| Formula | Space group | Functional | Bare intraband plasma frequency ħω_p [eV] | ħω of the lowest plasmon [eV] | Plasmonic FOM (−Re ε/Im ε) at 633 nm | Total solar absorptance of an opaque surface [%] | Light transmittance τv of a 10 nm layer [%] | Hyperbolic bandwidth [eV] |
|---|---|---|---|---|---|---|---|---|
| HfNi₉Si₂ | P4/mmm, #123 | r2SCAN meta-GGA | 2.25 | 18.83 | 0.33 | 39 | 19 | 0.00 |